DFT results

| formula | space group | case | method | remark | result |
|---|---|---|---|---|---|
| MgMn2Rh3 | No. 123 | V_Rh[0] (14-fold site), supercell of 24 atoms | SOGGA | - | DOS near E_F (about ±0.4 eV) 0.933 states/eV per atom; spin polarisation near the Fermi level 48.78 %; net spin magnetic moment per cell 31.84 Bohr magnetons; largest on-site spin moment 3.511 Bohr magnetons |
| ordered Ta2.5Nb0.5Rh | No. 115 | V_Ta[0] (site 1 of 2), 32-atom simulation cell, with respect to the elemental phases | PBEsol | - | energy of formation 3.38 eV |
| YFBr2 | - | V_F[0] in a sheet, supercell of 36 atoms | r²SCAN | - | electron affinity 3.52 eV |
| YbH2O2Cl | No. 11 | Se_Cl, 1 out of 4 | r²SCAN | doubtful | ΔE_sub 1.97 eV |